Formula & Symmetry & System & Theory & ΔE_sub [eV] \\
\hline
GaAl₂F₉ & Cmmm & S-for-F substitution (site 4 of 4), 1 of 18 replaced & SevenNet-l3i5+D3(BJ) (machine-learned potential) & 7.30 \\
Al₃Sb₂As & P3m1 & Hg-for-Al substitution (next to 1 As and 3 Sb), 1 of 12 replaced & DFT-PBEsol & 1.00 \\